Simulation summary

Crystal; Space group; Method; Electronic density of states near the Fermi level (within about 0.2 eV) [states/eV per atom]
NiPdCoSi6; No. 44; DFT (r2SCAN); 0.139